First-principles data

Calculations on K2CdGeSe3S (Cm, No. 8) with PBEsol+D3(BJ) (remark: doubtful: it includes the strain energy of another functional's geometry) yield a formation energy of -0.87 eV/atom.
Calculations on Ca5Pb3 (P63/mcm, No. 193) with vdW-DF3-opt2 (remark: doubtful: it includes the strain energy of another functional's geometry) yield a formation energy of -0.58 eV/atom.
Calculations on Zn5S2SeTe2 (R3m, No. 160) with N12 (remark: doubtful: it includes the strain energy of another functional's geometry) yield a formation energy of -0.53 eV/atom.
Calculations on Cu2Sn3 (P63/mmc, No. 194) with BEEF-vdW yield a formation energy of 0.04 eV/atom.
Calculations on BeCd3Te4 (I-42m, No. 121) with HSE06 yield a formation energy of -0.55 eV/atom.
Calculations on Na3H2I (Immm, No. 71) with HSE06 yield a formation energy of -0.62 eV/atom.
Calculations on ordered In2Se0.75S0.25 (Cm, No. 8) with PET-MAD-S 1.6 (machine-learned potential) yield a formation energy of -0.40 eV/atom.
With PET-OMat-S+D3(BJ) (machine-learned potential), we obtain for FeTa2S6 (Cm, No. 8) a formation energy of -0.99 eV/atom.
Calculations on Pt8In (I4/mmm, No. 139) with HSE06 (remark: doubtful: it includes the strain energy of another functional's geometry) yield a formation energy of -0.24 eV/atom.
In experiments on SnAu (hexagonal, P63/mmc), the formation enthalpy is -30.5 kJ/mol (298 K). With PET-MAD-S 1.6 (machine-learned potential), we obtain for SnAu (Pm-3m, No. 221) a formation energy of 0.06 eV/atom.
With r2SCAN, we obtain for SrCuZnGe2 (P4/nmm) a formation energy of -0.37 eV/atom.
With PET-OMat-S (machine-learned potential), we obtain for ZrAuIn (P-62m, No. 189) a formation energy of -0.43 eV/atom.
With MACE-MPA-0 (machine-learned potential), we obtain for Co4Ru2NiPdCu6 (Amm2) a formation energy of 0.13 eV/atom.
Calculations on Ru2PtCuAl2 (Cmmm, No. 65) with HSE06 (remark: doubtful: it includes the strain energy of another functional's geometry) yield a formation energy of -0.60 eV/atom.
With r2SCAN+D3(BJ), we obtain for SrMgBiI (R-3m, No. 166) a formation energy of -1.30 eV/atom.
Calculations on Sc4CSeS2 (I4/mmm, No. 139) with BEEF-vdW yield a formation energy of -1.51 eV/atom.
With BLYP, we obtain for Cd6S4TeSe (C2) (remark: doubtful: it includes the strain energy of another functional's geometry) a formation energy of -0.45 eV/atom.
With GAM, we obtain for Sc6TaO12 (R-3, No. 148) (remark: doubtful: it includes the strain energy of another functional's geometry) a formation energy of -2.84 eV/atom.
Calculations on CrMn3Te8 (R-3m, No. 166) with LDA (remark: doubtful: it includes the strain energy of another functional's geometry) yield a formation energy of -0.01 eV/atom.
With LDA, we obtain for MgZrIrAl (F-43m, No. 216) (remark: doubtful: it includes the strain energy of another functional's geometry) a formation energy of -0.65 eV/atom.
Calculations on TaNbW4Mo2 (P-4m2, No. 115) with SCAN yield a formation energy of -0.09 eV/atom.
With SevenNet-0 (machine-learned potential), we obtain for SrLaPd2As2 (Imm2, No. 44) a formation energy of -1.13 eV/atom.
Calculations on Mg2Rh3In (P4/mmm, No. 123) with r2SCAN yield a formation energy of -0.53 eV/atom.
Calculations on an ultrathin sheet of NbMoS2Se2 (Cm, No. 8) (1 layer) with r2SCAN+D3(BJ)-ATM yield a formation energy of -0.94 eV/atom.
Calculations on ordered Hf2Ge0.5Si0.5 (I422, No. 97) with PBEsol yield a formation energy of -0.75 eV/atom.
Calculations on Hf2Cu3Ga (Fmmm, No. 69) with PET-OMat-S (machine-learned potential) yield a formation energy of -0.24 eV/atom.
Calculations on Sr4IrRuO8 (Cmmm, No. 65) with r2SCAN yield a formation energy of -2.28 eV/atom.
With r2SCAN, we obtain for ordered Sc3Hf0.5Zr0.5 (Pmm2, No. 25) a formation energy of 0.01 eV/atom.
With SevenNet-0 (machine-learned potential), we obtain for BaCaZn (P4/mmm) a formation energy of -0.16 eV/atom.
Calculations on RbO8 (C2/m) with HSE06 (remark: doubtful: it includes the strain energy of another functional's geometry) yield a formation energy of 0.09 eV/atom.
Calculations on BaCaAg2As2 (P-3m1, No. 164) with r2SCAN yield a formation energy of -0.91 eV/atom.
With MACE-MPA-0 (machine-learned potential), we obtain for Al3B3N3SbP2 (P31m, No. 157) a formation energy of -0.55 eV/atom.